Calculated properties

tetragonal Lu2Ba3O7 (I4/mmm), (110)-plane biaxial strain: +1%
functional: r²SCAN
strain perpendicular to the (110) plane: -0.758 %

tetragonal RhIr2V (P4/mmm), (110)-plane biaxial strain: +1%
functional: r²SCAN
strain perpendicular to the (110) plane: -0.507 %

tetragonal SiS2 (I-42d), +0.8% biaxial strain in the (110) plane
functional: r²SCAN
strain perpendicular to the (110) plane: -0.683 %

Cr3WSb8 (P422), -2.4% biaxial strain in the (110) plane
functional: r²SCAN
strain perpendicular to the (110) plane: 1.541 %

tetragonal ZrCo2Ge2 (I4/mmm), (110)-plane biaxial strain: -0.8%
functional: r²SCAN
strain perpendicular to the (110) plane: 0.566 %

tetragonal Sn2Ru (I4/mcm), (110)-plane biaxial strain: -2%
functional: r²SCAN
strain perpendicular to the (110) plane: 1.502 %

t-HfO2, (110)-plane biaxial strain: +1.5%
functional: r²SCAN
strain perpendicular to the (110) plane: -0.600 %

tetragonal AgLa5 (P4/mmm), (110)-plane biaxial strain: +3%
functional: r²SCAN
strain perpendicular to the (110) plane: -3.052 %

tetragonal ZnIr2Zr (P4/mmm), (110)-plane biaxial strain: +1.5%
functional: r²SCAN
strain perpendicular to the (110) plane: -1.058 %

tetragonal Ag5BrI4 (I4/mmm), (110)-plane biaxial strain: -1%
functional: r²SCAN
strain perpendicular to the (110) plane: 1.070 %

tetragonal Li2KRbSe2 (P4mm), (110)-plane biaxial strain: +3%
functional: r²SCAN
strain perpendicular to the (110) plane: -1.151 %

τ-AlMn (P4/mmm), (110)-plane biaxial strain: -2.4%
functional: r²SCAN
strain perpendicular to the (110) plane: 1.861 %

Cu2ZnSnSe4 (I-42m), -1% biaxial strain in the (110) plane
functional: r²SCAN
strain perpendicular to the (110) plane: 0.827 %

tetragonal HgRb2O2 (I4/mmm), (110)-plane biaxial strain: -1%
functional: PBEsol
strain perpendicular to the (110) plane: 0.661 %

Mg2CdZnSe4 (P-4m2), -1% biaxial strain in the (110) plane
functional: r²SCAN
strain perpendicular to the (110) plane: 1.327 %

stannite HgCu2GeS4 (I-42m), (110)-plane biaxial strain: -1%
functional: r²SCAN
strain perpendicular to the (110) plane: 0.817 %

rutile-type RuO2, (110)-plane biaxial strain: +2%
functional: r²SCAN
strain perpendicular to the (110) plane: -0.936 %

AgNi2AlO4 (I-42m), +2.4% biaxial strain in the (110) plane
functional: r²SCAN
strain perpendicular to the (110) plane: -3.454 %

tetragonal HfCo2Si2 (I4/mmm), (110)-plane biaxial strain: -2%
functional: r²SCAN
strain perpendicular to the (110) plane: 1.294 %

tetragonal TiGeO4 (I-4m2), (110)-plane biaxial strain: -3.6%
functional: r²SCAN
strain perpendicular to the (110) plane: 3.781 %

tetragonal rutile SnO2, (110)-plane biaxial strain: +2.4%
functional: r²SCAN
strain perpendicular to the (110) plane: -0.885 %

rutile GeO2 (P42/mnm), -0.75% biaxial strain in the (110) plane
functional: r²SCAN
strain perpendicular to the (110) plane: 0.255 %

tetragonal Rb2SeCl4IBr (I4mm), (110)-plane biaxial strain: -1.2%
functional: r²SCAN
strain perpendicular to the (110) plane: 0.998 %

tetragonal Ga2Co (P4/mmm), (110)-plane biaxial strain: +1%
functional: r²SCAN
strain perpendicular to the (110) plane: -0.967 %